Computed values

Compound; Case; Method; Remark; Result
a-InGaZnO4 model prepared by cooling at 3 K/ps; "O atom (bonded to 2 Ga and 1 Zn; 3.72 Å from the defect) at an O vacancy holding two H (charge +2; as one H on metal and a hydroxyl; the missing O was bonded to 2 In, 1 Ga and 1 Zn; nearest metals Ga at 1.9 Å, Zn at 2.1 Å, In at 2.3 Å, In at 2.5 Å and Zn at 3.3 Å)"; LAK on r2SCAN geometries; "such values missed their lab check; a learned potential made the glass; the sign means little, as η is near 1"; quadrupole coupling C_Q of ¹⁷O 2.94 MHz
amorphous SiO2 surface bearing 4.1 OH groups per nm²; butanethiol adsorbed, slab cell with a surface area of 1.45 nm²; transition-state theory on rev-vdW-DF2//r2SCAN+rVV10; "not checked against measurements; one patch of a glass that a learned potential made; the slab has a lower form"; "Arrhenius activation energy of molecular desorption (250 °C) 0.78 eV; log10 of the rate constant of molecular desorption in s⁻¹ (150 °C) 8.1; log10 of the rate constant of molecular desorption in s⁻¹ (250 °C) 9.9; log10 of the rate constant of molecular desorption in s⁻¹ (350 °C) 11.1; log10 of the rate constant of molecular desorption in s⁻¹ (450 °C) 12.0"